{"compound": "silanol-terminated SiO2 (α-cristobalite, (101) face) with 4.9 single ≡Si–OH sites per nm²", "system": "Cl atom (in CH4Cl2HfN; bonded to Hf; one of 2 alike) of the adsorbed product of the step O-HfCl3* + MeNH2 → O-HfCl2(NHMe)* + HCl (earlier: HfCl4 binds at O-H and loses Cl as HCl), 0.61 nm⁻² coverage", "method": "r²SCAN ΔSCF on r²SCAN+rVV10 geometries", "remark": "its lab check passed, but had no case like this; the product may have lower forms", "Cl 2p3/2 XPS peak position on a binding-energy scale zeroed at the adsorbate-free surface's vacuum level and calibrated with one measured line [eV]": 204.71}